First-principles data

Within GGA-PBEsol, SnSiGe2C4 (I212121) is found to have a mixing energy relative to SiGeC2 and SnGeC2 in the P-4m2 structure of 3.693 meV/atom.